First-principles data

| Crystal | Symmetry | System | Theory | Valence band maximum below the vacuum level [eV] |
|---|---|---|---|---|
| InNbO4 | C2/m | (110) surface, 11.1 Å film | HISS | 8.65 |